Calculated properties

formula  system  method  ∫(ρ↑ − ρ↓) dV over the atom's Voronoi cell [electrons]
Si-I  B_Si-Pt_Si pair, charge 0, spin 1/2, about C3v symmetry, nucleus: Si with 3 Si at 2.37 to 2.39 Å and 1 Pt at 2.38 Å, 3.9 Å from the atom with the most spin, mean of 3 alike  PBEsol on HSE06 geometries  0.033